Formula, Space group, System, Functional, Λ_median of heat-carrying phonons [nm], Median speed of heat-carrying phonons [km s⁻¹], Median lifetime of heat-carrying phonons [ps]
monoclinic CrKS4Sn, "Pm, No. 6", calculated at 600 K, r²SCAN, 13, 3.0, 4.3
orthorhombic AlK2NaO3, "Cmme, No. 67", calculated at 300 K, r²SCAN, 10, 3.0, 3.5